Task: estimate the r²SCAN result for Pt<sub>3</sub>Ni [#123].
Answer: E<sub>f</sub> -0.10 eV/atom

Task: estimate the SCAN+rVV10 result for TaSn<sub>2</sub>Pt<sub>2</sub>S<sub>10</sub> [#12] (remark: doubtful: it includes the strain energy of another functional's geometry).
Answer: E<sub>f</sub> -0.62 eV/atom

Task: estimate the r2SCAN+rVV10 result for C<sub>26</sub>H<sub>10</sub>N<sub>4</sub>Se<sub>4</sub> [#2].
Answer: E<sub>f</sub> 0.21 eV/atom

Q: What does GGA-PBEsol give for Zr4Mg [C2/m]?
A: The E<sub>f</sub> is 0.05 eV/atom.

Q: What does DFT-LDA give for Rh<sub>4</sub>Zn<sub>3</sub>Sn [#139]?
A: The E<sub>f</sub> is -0.49 eV/atom.

Task: estimate the RPA@r2SCAN result for YGe [#216].
Answer: E<sub>f</sub> 0.19 eV/atom

Q: What does GGA-PBEsol give for SrCaSnGeSe<sub>4</sub> [#1] (remark: doubtful: it relaxed to a cell whose proportions differ from the given one's by over 8%)?
A: The E<sub>f</sub> is -1.13 eV/atom.

Task: estimate the TM result for WO<sub>2</sub> [#141] (remark: doubtful: it includes the strain energy of another functional's geometry).
Answer: E<sub>f</sub> -1.73 eV/atom
Measurements on WO2 (P21/c) find a formation enthalpy of -590 kJ/mol (298 K).

Task: estimate the MACE-MPA-0 (machine-learned potential) result for Hf<sub>2</sub>V<sub>3</sub>Mo<sub>2</sub> [#166].
Answer: E<sub>f</sub> 0.08 eV/atom

Q: What does r²SCAN give for V<sub>2</sub>CTe [#194]?
A: The E<sub>f</sub> is -0.34 eV/atom.

Q: What does LAK give for Sn<sub>3</sub>Si<sub>3</sub>C<sub>4</sub>Ge<sub>2</sub> [#8] (remark: doubtful: it includes the strain energy of another functional's geometry)?
A: The E<sub>f</sub> is 0.60 eV/atom.

Q: What does PET-OMat-S (machine-learned potential) give for TiCo<sub>2</sub>Zn<sub>3</sub> [#65]?
A: The E<sub>f</sub> is -0.09 eV/atom.